Computed values

crystal, space group, case, method, density of states within about 0.4 eV of the Fermi level [states/eV per atom]
NiRh5Ta2, #55, "substitutional Pt impurity at the Ni site (Pt_Ni), on 1 of 4 sublattice sites", HSE06, 0.461
MoNb3N4, #38, "substitutional C impurity at the N site (C_N) (next to 1 Mo and 5 Nb), doped with 25% carbon", r2SCAN, 0.145